Computed values

the transition state of the gas-phase ligand exchange Cu(hfac)(vtms) + BH3 → CuH(vtms) + BH2OC(CF3)(CHC(CF3)(O)), singlet path, step 2 of 2; hfac: hexafluoroacetylacetonate, vtms: vinyltrimethylsilane, SiC5H12; ωB97X-D3(BJ); d(B–O) for the bond formed by the reaction 1.49 Å; Mayer bond order of the B–O bond formed in the reaction 0.88
first intermediate in the aqueous cleavage of the B-O bond of B(OH)2-OPO(OH)2 (a cluster model of borophosphosilicate glass) by H3PO4, 3 further explicit waters, etchant at 1 mol/L, associative path; at this point: adduct; B3LYP-D4/C-PCM; B(central)–O(leaving) bond length 1.475 Å